Simulation summary

crystal & space group & system & theory & remark & result \\
\hline
Ga$_{6}$AsP$_{5}$ & C222, #21 & - & PET-MAD-S 1.6 (machine-learned potential) & - & G$_{H}$ 47.77 GPa; E$_{Hill}$ 118.2 GPa; isotropic Poisson ratio (VRH) 0.237; empirically estimated Vickers hardness 7.214 GPa; longitudinal wave velocity of the polycrystalline aggregate 5.649 km s⁻¹; aggregate shear-wave velocity V$_{S}$ 3.315 km s⁻¹ \\
Hf$_{2}$W$_{7}$ & P-3m1, #164 & - & BEEF-vdW & - & DOS near E$_{F}$ (about ±0.2 eV) 0.709 states/eV per atom \\
LaCu2O4 & I41/a & - & PBEsol & - & mean atomic volume 11.8 Å^3/atom \\
CoCu$_{4}$In$_{7}$ & Cmm2, #35 & - & MACE-MPA-0 (machine-learned potential) & - & bulk modulus K 61 GPa \\
AuCd$_{5}$Ga$_{4}$ & R-3m, #166 & - & PBEsol & - & stiffness matrix element C33 61.85 GPa; stiffness matrix element C44 9.80 GPa; isotropic Poisson ratio (VRH) 0.406; longitudinal wave velocity of the polycrystalline aggregate 2.971 km s⁻¹; aggregate shear-wave velocity V$_{S}$ 1.183 km s⁻¹; Debye temperature (elastic) 148.5 K \\
Ge$_{3}$S$_{4}$Se$_{2}$ & - & two-dimensional crystal, on the lattice of Sn3S4Se2 & r2SCAN & - & IP 6.64 eV \\
K2UO4 & Cmmm & - & GAM & - & lowest optical phonon frequency at Γ (imaginary shown as negative) -117.8 1/cm; average ε$_{∞}$ 3.086; direction-averaged n(0) 1.757 \\
Ni$_{8}$Ag & I4/mmm, #139 & - & EAM (force field) & - & lowest optical phonon frequency at Γ (imaginary shown as negative) 134.6 1/cm \\
Ba$_{5}$Mg & C2/m, #12 & - & r2SCAN+SOC & - & mean atomic volume 57.9 Å^3/atom \\
CoPt5Zn4 & P4/mmm & +1% biaxial strain in the (001) plane & PBEsol & - & mean atomic volume 13.9 Å^3/atom \\
V$_{4}$RhPt & F-43m, #216 & - & PBEsol & - & formation energy from the elements -0.28 eV atom⁻¹ \\
CmPd$_{3}$ & Pm-3m, #221 & - & r2SCAN+SOC & - & magnetic moment per atom 0.00 μ_B/atom \\
Ga$_{3}$SbSe$_{2}$Te$_{4}$ & Pm, #6 & - & r2SCAN+D3(BJ) & - & mass density 5.880 g/cc; mean nearest-neighbour (NN) spacing 2.611 angstrom; lattice parameter along the a axis 7.026 angstrom; b lattice parameter 4.007 angstrom; cell length c 10.50 angstrom; lattice angle β of the conventional cell 107.3 ° \\
CuSn$_{2}$ & Fm-3m, #225 & - & PBEsol+SOC & doubtful & DOS near E$_{F}$ (about ±0.2 eV) 0.484 states/eV per atom; avg. Fermi velocity v$_{F}$ 10.49 10⁵ m/s \\
Cs$_{2}$Rb$_{2}$HgSb$_{2}$ & R-3m, #166 & +2% biaxial strain in the (0001) plane & PBEsol & - & mean atomic volume 52.2 Å^3/atom \\
Sr$_{3}$CoC$_{3}$P$_{2}$N & Pm, #6 & - & PBEsol & - & mean atomic volume 19.9 Å^3/atom \\